Cl/NH-terminated β-Si3N4(0001) (6.0 Cl nm⁻², 6.0 NH nm⁻²), reaction HfCl4 → HfCl4 (which only trades Cl with the surface, and is left with no bond to it), supercell area of 1.50 nm² / r2SCAN+rVV10 / partial charge of the reacting Si atom at the transition state from Bader analysis 3.01 e / partial charge of the reacting Hf atom at the transition state from Bader analysis 2.43 e
(101) surface of α-cristobalite SiO2 at a coverage of 4.9 OCH3 nm⁻², reaction MoOCl4 → MoOCl4* (with its Mo=O added across a bond of the surface's Si, which opens), supercell area of 1.63 nm² / r2SCAN+rVV10 / partial charge of the reacting Si atom at the transition state from Bader analysis 3.31 e / partial charge of the reacting Mo atom at the transition state from Bader analysis 2.49 e
amorphous HfO2 with 6.7 OH per nm², reaction O-[C3H9Si]* + Hf(NO3)4 → O-Hf(NO3)3* + [C3H9Si]NO3 at a full inhibitor layer of (dimethylamino)trimethylsilane (bound by SiMe3(NMe2) + H* → SiC3H9* + C2H7N; 2.5 per nm²), less one molecule per cell,, 1.19 nm² cell / r2SCAN+rVV10 (remark: one patch of a glass that a learned potential made) / partial charge of the reacting Si atom at the transition state from Bader analysis 2.97 e / partial charge of the reacting Hf atom at the transition state from Bader analysis 2.71 e
clean Ru(0001), reaction C12H28NSi* → CH2* + C11H26NSi* at a full inhibitor layer of (dimethylamino)dimethyl(octyl)silane (bound by SiMe2(nOct)(NMe2) → SiC12H28N* + ½ H2; 1.9 per nm²), supercell area of 1.57 nm² / r2SCAN+rVV10 (remark: some of the layer's molecules broke further as it was packed; the reference surface relaxed to a lower form) / partial charge of the reacting Si atom at the transition state from Bader analysis 2.58 e / partial charge of the reacting C atom at the transition state from Bader analysis -0.89 e / partial charge of the reacting N atom at the transition state from Bader analysis -1.39 e
amorphous Al2O3 with 7.2 OH per nm², reaction O-[C4H11Si]* + MoO2Cl2 → O-MoOCl2(O[C4H11Si])* at a full inhibitor layer of butylsilane (bound by SiH3(nBu) + H* → SiC4H11* + H2; 2.7 per nm²), less one molecule per cell,, 1.11 nm² cell / r2SCAN+rVV10 (remark: an unconfirmed saddle; one patch of a glass that a learned potential made; the slab has a lower form) / partial charge of the reacting Si atom at the transition state from Bader analysis 2.98 e / partial charge of the reacting Mo atom at the transition state from Bader analysis 2.57 e
unpassivated (111)-oriented CoSi2 with a terminal Si-Co-Si trilayer, reaction RuO4 → RuO3* + O* (with further changes of bonds), supercell area of 1.10 nm² / r2SCAN+rVV10 (remark: a structure isn't fully relaxed; other bonds change too) / partial charge of the reacting Si atom at the transition state from Bader analysis 1.33 e / partial charge of the reacting Ru atom at the transition state from Bader analysis 0.87 e / partial charge of the reacting O atom at the transition state from Bader analysis -1.38 e
clean W(110), reaction C5H15N2Si* → CH3* + C4H12N2Si* at a full inhibitor layer of tris(dimethylamino)(methyl)silane (bound by SiMe(NMe2)3 → SiC5H15N2* + C2H6N*; 1.3 per nm²), supercell area of 1.48 nm² / r2SCAN+rVV10 / partial charge of the reacting Si atom at the transition state from Bader analysis 1.43 e / partial charge of the reacting C atom at the transition state from Bader analysis -0.43 e
clean Mo(110), reaction Si(OH)(OtBu)3 → Si(OtBu)3* + OH* (Si(OH)(OtBu)3 = tris(tert-butoxy)(hydroxy)silane) at a full inhibitor layer of aniline (bound by aniline → C6H6N* + ½ H2; 2.6 per nm²), supercell area of 1.54 nm² / r2SCAN+rVV10 (remark: an unconfirmed saddle; the inhibitors move aside, over an unknown barrier) / partial charge of the reacting Si atom at the transition state from Bader analysis 2.92 e / partial charge of the reacting O atom at the transition state from Bader analysis -1.24 e
bare TiSi2 (C54) (001), reaction C5H4N* + H2O → pyridine + OH* at a full inhibitor layer of pyridine (bound by pyridine → C5H4N* + H*; 3.8 per nm²), supercell area of 1.57 nm² / r2SCAN+rVV10 (remark: the slab has a lower form) / partial charge of the reacting Si atom at the transition state from Bader analysis -0.17 e / partial charge of the reacting C atom at the transition state from Bader analysis -0.08 e / partial charge of the reacting N atom at the transition state from Bader analysis -1.31 e / partial charge of the reacting O atom at the transition state from Bader analysis -1.21 e / partial charge of the reacting H atom at the transition state from Bader analysis 0.45 e